First-principles data

Crystal & Symmetry & System & Theory & Remark & Result \\
\hline
InGaAlSb3 & Cmc21 & - & PET-MAD-S 1.6 (machine-learned potential) & - & formation energy -0.22 eV per atom \\
Tl₂MgGeS₄ & I-42m & - & DFT-LDA & - & hole mass (harmonic mean over directions) 0.528 m_e \\
CuBOSe & Cc & under 3 GPa pressure & GGA-PBEsol & - & lowest optical phonon at the zone centre (negative if imaginary) 45.27 cm⁻¹; mean electronic relative permittivity 8.678; long-wavelength refractive index (mean over directions) 2.946 \\
Zr₃GeO₈ & I-42m & [001]–[110] shear strain: +2.25% & HSE & - & calculated band gap 5.73 eV \\
Hf2Nb3V3S12 & P1 & - & DFT-LDA & doubtful & electron effective mass 1.31 electron masses \\
BeCd₃Te₄ & P-43m & - & r²SCAN & - & static dielectric constant 10.4 \\
CaAsN & P2₁/m & - & PET-OMAD-S (machine-learned potential) & - & bulk modulus 63 GPa \\
KMg₄Bi₃ & R-3m & - & DFT-LDA & - & lowest optical phonon at the zone centre (negative if imaginary) 37.92 cm⁻¹ \\